Computed values

Q: What does r²SCAN-L give for Ca2HgSi (Fm-3m)?
A: The mean atomic volume is 24.9 Å^3/atom.

Q: What does r²SCAN+D3(BJ) give for tantalum tetrafluoride (TaF4) (I4/mmm)?
A: The a-axis length is 4.065 Å, the density is 6.551 g/cm³, the mean nearest-neighbour distance is 1.942 Å and the mean interatomic distance between tantalum and its 6 nearest neighbouring atoms is 1.982 Å.